DFT results

Q: What does r2SCAN give for a Ga atom (bonded to 4 O; 3.62 Å from the defect) at an O vacancy holding two H (charge +2; as one H on metal and a hydroxyl; the missing O was bonded to 3 Ga; nearest metals Ga at 1.6 Å, Ga at 2.0 Å, Ga at 2.3 Å, Zn at 3.1 Å and Ga at 3.2 Å) in amorphous gallium-zinc oxide (2:1 Ga:Zn) (remark: not checked against measurements; a learned potential made the glass; without the cell's charged background, about 0.2 eV higher per unit of positive charge; with the core hole its sign may differ)?
A: The initial-state Ga 1s binding energy relative to the average for gallium in the defect-free film is -0.17 eV and the initial-state Ga 1s core-level shift (CLS) from the same atom's binding energy in the pristine structure is 0.03 eV.

Task: estimate the ωB97X-D3(BJ) result for the gas-phase ligand exchange Pt(CH3)2(cod) + AlCl3 → Pt(CH3)(cod)Cl + Al(CH3)Cl2 (cod: 1,5-cyclooctadiene).
Answer: transition-state entropy at 298 K and 1 bar (relative to the separated reactants, singlet path) -189.8 J/(mol K) and zero-point contribution to the transition-state enthalpy (relative to the separated reactants, singlet path) 4.3 kJ/mol

Task: estimate the r2SCAN result for AlN (wurtzite), Sc content 27.1% of cation sites ((0001) layer biaxially strained by 0%, one quasi-random Al35Sc13N48 structure, one polar domain) (remark: not checked against measurements).
Answer: e33 2.16 C/m2, e31 -0.69 C/m2, e15 -0.25 C/m2 and effective piezoelectric stress coefficient e31,f of a clamped film -1.83 C/m2

Task: estimate the r2SCAN result for Zn on Al's site in wurtzite AlN (space group P63mc).
Answer: zinc Bader net charge at a total defect charge of -1 1.09 e

Task: estimate the rev-vdW-DF2 result for a 5-layer stack of WS2 in AbA BcB CaC BcB CaC stacking (stacking order: bottom → top, anions: uppercase) (remark: not checked against measurements).
Answer: lattice constant (fixed at the monolayer value) 3.170 angstrom, interlayer binding energy per unit area per interface 22.54 meV Å⁻², electrostatic potential step Δφ across the slab (vacuum above minus below) -122.1 mV and out-of-plane polarization P_2D (positive upward) -1.081 pC/m

Q: What does ωB97M-V//ωB97X-D3(BJ) give for the gas-phase dissociation TiMeF⁺ → TiMe + F⁺ (remark: not checked against measurements)?
A: The dissociation energy at 0 K is 16.63 eV.

Task: estimate the LAK on r²SCAN geometries result for an O atom (bonded to 2 In and 2 Zn; 3.07 Å from the defect) at interstitial H (charge -1; as H on metal; nearest metals In at 1.8 Å, In at 2.2 Å, Zn at 2.4 Å, In at 2.5 Å and In at 3.1 Å) in amorphous InGaZnO_x (In/Ga/Zn molar ratio 4/2/3) (remark: such values missed their lab check; a learned potential made the glass; usually not the lowest form at this charge).
Answer: ¹⁷O quadrupolar coupling constant C_Q 2.97 MHz

Q: What does r²SCAN + T-matrix and Boltzmann transport give for Pt on Mg's site in MgO (space group Fm-3m) (charge +2, no free-carrier scattering, 1e20 defects/cm³) (remark: this method missed its lab check on dopants that give free carriers; the defect's scattering is probably a little low)?
A: The mean defect scattering rate of 2 THz phonons is 5.8 ns⁻¹, the mean defect scattering rate of 3 THz phonons is 52 ns⁻¹, the mean defect scattering rate of 4 THz phonons is 310 ns⁻¹, the mean defect scattering rate of 6 THz phonons is 150 ns⁻¹, the mean defect scattering rate of 8 THz phonons is 78 ns⁻¹ and the mean defect scattering rate of 12 THz phonons is 160 ns⁻¹.

Task: estimate the ωB97M-V//PBE0-D3(BJ) result for the gas-phase reaction BMe2(SMe) → BMe2 + SMe (remark: not checked against measurements).
Answer: bond dissociation enthalpy (BDE) at 298 K 448.0 kJ mol⁻¹, ΔrG (298 K, 1 bar) 396 kJ mol⁻¹, ΔrG (500 K, 1 bar) 359 kJ mol⁻¹ and ΔrG (700 K, 1 bar) 323 kJ mol⁻¹

Task: estimate the PBEsol result for a hafnium atom occupying a silicon lattice site in 4H-CSi (4H, Si(k) site, neutral charge state) (remark: from a small supercell, whose images affect the defect strongly).
Answer: on-site IFC of Hf (softest axis) 23.8 eV/Å², intermediate principal value of the onsite force-constant tensor Φii of the hafnium atom 28.7 eV/Å² and on-site force constant of Hf along the stiffest direction 28.7 eV/Å²

Task: estimate the LAK on r²SCAN geometries result for an O atom (neighbours Zn at 1.90 Å (which has 2 O), Ga at 1.97 Å (5 O), Zn at 2.07 Å (3 O), Zn at 2.16 Å (5 O); 2.45 Å from the defect) at an O vacancy holding one H (charge 0; as H on metal; the missing O was bonded to 1 Ga and 3 Zn; nearest metals Zn at 1.8 Å, Ga at 1.8 Å, Zn at 2.9 Å, Zn at 3.4 Å and Zn at 3.4 Å) in amorphous InGaZnO_x (In/Ga/Zn molar ratio 1/1/2) (remark: not checked against measurements; a learned potential made the glass; this form is never the stable one in HSE06).
Answer: one-third of the trace of the ¹⁷O hyperfine tensor -39.3 MHz, oxygen-17 principal hyperfine parameter A of smallest magnitude -30.0 MHz, ¹⁷O hyperfine tensor eigenvalue of second-largest magnitude -30.0 MHz and principal ¹⁷O HFCC (largest in magnitude) -58.0 MHz

Task: estimate the transition-state theory on optB88-vdW//r²SCAN+rVV10 result for bis(cyclopentadienyl)ruthenium adsorbed on a full inhibitor layer of (dimethylamino)trimethylsilane (bound by SiMe3(NMe2) → SiC5H14N* + ½ H2; 1.9 per nm²), less one molecule per cell, on bare Ru(0001) (1.57 nm² cell) (remark: not checked against measurements; with estimated vibrations).
Answer: Ea(molecular desorption, 250 °C) in the Arrhenius rate law 0.93 eV, log10 of the molecular desorption rate constant in s⁻¹ at 150 °C 6.2, log10 of the molecular desorption rate constant in s⁻¹ at 250 °C 8.4 and log10 of the molecular desorption rate constant in s⁻¹ at 350 °C 9.8

Q: What does r²SCAN+rVV10 give for interstitial Pt inside the layer in free-standing monolayer 2H-WSe2 (remark: the same atoms are lower as another defect; such values missed their lab check)?
A: The transition level ε(0/+1) measured from the VBM is 0.02 eV, the transition level ε(0/+1) measured down from the CBM is 1.68 eV, the (+1/0) transition level referenced to vacuum is -5.32 eV, the transition level ε(-1/0) measured from the VBM is 1.57 eV, the transition level ε(-1/0) measured down from the CBM is 0.13 eV and the (0/-1) transition level referenced to vacuum is -3.77 eV.

Q: What does ωB97M(2)//PBE0-D3(BJ) give for the gas-phase reaction Ti(NMe2)4(NCMe) → Ti(NMe2)4 + MeCN (NCMe: acetonitrile) (remark: not checked against measurements; a ligand is only loosely held)?
A: The bond dissociation enthalpy (BDE) at 298 K is 18.9 kJ mol⁻¹.

Task: estimate the r2SCAN result for interstitial Cl in amorphous InGaZnO4 (at a site where it rests at charge -1 as a chloride ion, with Cl bonded to Ga at 2.35 Å, Zn at 2.54 Å, Fermi level at the conduction band minimum, against ½Cl2) (remark: a learned potential made the glass; not checked against measurements; one site in one model).
Answer: defect formation energy, q = -1 -0.76 eV

Task: estimate the RPBE result for a single Co atom adsorbed on Pd(111) (remark: the same calculation in r2SCAN+rVV10 missed its lab check on metal adatoms; the slab's magnetism may be an artefact).
Answer: Ead, free-atom reference (negative for exothermic adsorption) -3.050 eV